[r2SCAN+rVV10] MoWSe2S2 in P3m1, at 600 K: κ_L = 27 W/mK, lattice thermal conductivity κ_pure of isotopically pure material = 29 W/mK, lattice thermal conductivity at a grain size of 100 nm = 14 W/mK, phonon thermal diffusivity = 13 mm²/s, isochoric volumetric heat capacity = 2.08 MJ/(m³ K), C_v-weighted anharmonic phonon linewidth as % of frequency = 0.48
[r2SCAN+rVV10] PrK2Br5 in Pnma, at 300 K: phononic part of the thermal conductivity for heat flow along the crystallographic a axis = 0.50 W/mK, phonon thermal conductivity along b = 0.73 W/mK, lattice thermal conductivity along [001] = 0.51 W/mK
[r2SCAN meta-GGA] SnSrTeO6 in P312, at 300 K: κ_L = 8.1 W/mK, lattice thermal conductivity κ_pure of isotopically pure material = 8.2 W/mK, lattice thermal conductivity at a grain size of 100 nm = 5.3 W/mK, phonon thermal diffusivity = 3.8 mm²/s, isochoric volumetric heat capacity = 2.12 MJ/(m³ K), C_v-weighted anharmonic phonon linewidth as % of frequency = 1.0
[r2SCAN meta-GGA] LaGa3B4O12 in R32, at 600 K: phononic part of the thermal conductivity for heat flow along the crystallographic a axis = 2.8 W/mK, phonon thermal conductivity along b = 2.8 W/mK, lattice thermal conductivity along [001] = 2.6 W/mK